{"compound": "non-crystalline GeSe", "system": "reaction Ge-Se + CH3OH → Ge-OCH3 + H-Se of one molecule with one Ge-Se bond, at one 2.4 Å bond picked as typical, with the attacked Ge bonded to 2 Se and 2 Ge, and the leaving Se to 2 Ge at an angle of 96° to the bond, with the molecule beside it, before it reacts", "method": "r2SCAN+rVV10", "remark": "a learned potential made the glass", "Ge···Se separation of the attacked centre and the leaving atom [angstrom]": 2.40, "separation between the Ge under attack and the incoming molecule's O [angstrom]": 5.48, "O–H distance (O from the molecule, H the transferred atom) [angstrom]": 0.99, "Se(leaving)–H(transferred) distance [angstrom]": 7.08}